Calculated properties

At the GGA-PBEsol level, La substituting for Y in YFe2Ga2C (space group P4/mmm) (1 in 4) shows a DOS within ~0.4 eV of E_F of 0.678 states/eV per atom.